Simulation summary

Calculations on the reaction O-H* + APTES → O-Si(OEt)2(C3H8N)* + EtOH (APTES = (3-aminopropyl)triethoxysilane) on SiOCH, modeled as methylated amorphous SiO2 with 2.8 Si-CH3 and 1.4 OH per nm² (supercell area 1.45 nm², p_gas = 10 Pa) with transition-state theory on ωB97M-V//r2SCAN+rVV10 (remark: r2SCAN+rVV10 missed its lab check on sticking probabilities; one patch of a glass that a learned potential made; the slab may have a lower form) yield a Arrhenius activation energy of the reaction from the adsorbed state (250 °C) of 1.19 eV, a log10 of the rate constant of the reaction from the adsorbed state in s⁻¹ (250 °C) of -0.3, a log10 of the reverse rate constant in s⁻¹ (250 °C) of 2.8 and a log10 of the reaction probability per collision (250 °C) of -8.1.